DFT results

r2SCAN on r2SCAN+rVV10 geometries gives a surface Ta atom (bonded to 3 N; level with the surface's top heavy atom; one of 12 alike) of bare θ-TaN(0001), ending in Ta a Bader charge of Ta (ground state) of 0.76 e and a Bader charge of Ta (with the core hole, counting its charge) of 0.09 e.

r²SCAN predicts that Ta substituting for Ru at the (112) antiphase boundary in cubic ruthenium aluminide [Pm$\bar{3}$m] (1/2[11$\bar{1}$] shift, after a sideways translation away from the ideal geometry) has a Bader charge of Ta (on the site nearest the fault plane) of 0.77 e, a distance from Ta to its nearest atom (on the site nearest the fault plane) of 2.495 Å, a Bader charge of Ta (far from the fault) of 0.77 e, a distance from Ta to its nearest atom (far from the fault) of 2.739 Å and a relaxation volume (far from the fault) of 7.1 Å³.